Simulation summary

GeLiS7Y3 (P63) by r²SCAN → average net Bader charge per Li atom 0.88 e, average net Bader charge per Y atom 2.05 e, average net Bader charge per Ge atom 1.45 e, average net Bader charge per S atom -1.21 e